{"compound": "NiCuFe2", "space_group": "R-3m, no. 166", "method": "SevenNet-0 (machine-learned potential)", "bulk modulus B [GPa]": 157}